Calculated properties

According to HSE06, V<sub>5</sub>Mg<sub>8</sub>O<sub>16</sub> (space group P1, #1) has a theoretical least direct gap of 1.98 eV.
At the HSE06 level, PuBiTl<sub>2</sub>S<sub>4</sub> (space group P2/m, #10) shows a theoretical band gap of 1.60 eV.
According to r²SCAN, TlAg(SO4)2 (space group C2/m) has an electrons per atom (filled shells, Tl 6s) of 0.7, a band centre from the valence band top (filled shells, Tl 6s) of -7.61 eV, an electrons per atom (filled shells, Tl 6p) of 0.7, a band centre from the valence band top (filled shells, Tl 6p) of -6.71 eV, an electrons per atom (filled shells, Ag 4d) of 9.9 and a band centre from the valence band top (filled shells, Ag 4d) of -0.86 eV.
At the r2SCAN+rVV10 level, HgMgLi<sub>2</sub>I<sub>6</sub> (space group R3, #146) shows a field gradient Vzz (Mg) of 0.52 ×10²¹ V/m², a field gradient's asymmetry (Mg) of 0.00, a quadrupole coupling size (Mg) of 2.51 MHz and a highest NQR line (Mg) of 0.753 MHz.
According to r²SCAN, Mn<sub>2</sub>ScCP (space group Cmcm, #63) has a net magnetic moment of 0.00 μB/atom.
According to HSE06, V<sub>4</sub>Ag<sub>3</sub>O<sub>12</sub> (space group P1, #1) has a theoretical band gap of 0.81 eV.
According to r2SCAN shifted to the HSE06 gap, Ra3In2MoO9 (space group P-3m1) has an onset of direct absorption at 1 per μm of 3.16 eV, a theoretical onset above band gap of 0.14 eV, an onset of direct absorption at 10 per μm of 3.95 eV, a direct absorption at 589 nm of 0.00 per μm and an efficiency of an ideal solar cell 0.5 μm thick by direct absorption of 2.7 %.
According to r²SCAN, PdCu2Ag (space group P4/mmm) has an interband ε2 (3 eV) of 9.0 and an interband ε2 (5 eV) of 4.8.